Simulation summary

CuSbI$_4$ in P2/m; vdW-DF2 (remark: without LO-TO splitting); highest Γ-point phonon frequency 150 cm⁻¹
GeSe$_2$ in I$\bar{4}$2d, under uniaxial strain of +3% in the [001] direction; PET-OMat-S (machine-learned potential); cell volume per atom 29.9 Å^3/atom